ordered Ba0.5Ca0.5F2 [Cmcm, #63] by PBEsol → lowest zone-centre optic mode frequency (negative when imaginary) -90.12 cm^-1, ε_∞ (isotropic average) 2.229, long-wavelength refractive index n_∞ averaged over polarisation directions 1.493
SrPdAuSi2 [I-4m2, #119] by vdW-DF2 → lowest zone-centre optic mode frequency (negative when imaginary) 43.13 cm^-1